Compound; Space group; Case; Theory; ¹³C isotropic hyperfine parameter a_iso [MHz]; Axial component b of the carbon-13 hyperfine tensor (A∥ = a + 2b) [MHz]; Atomic spin population (Voronoi partitioning) [electrons]
3C-SiC; F-43m; O on C's site next to a vacancy of Si, 3C polytype, charge 0, spin 1, about C3v symmetry, nucleus: C with 4 Si at 1.88 to 1.91 Å, 2.98 Å from the atom with the most spin, mean of 3 alike; PBEsol on HSE06 geometries; 5.35; 1.55; 0.028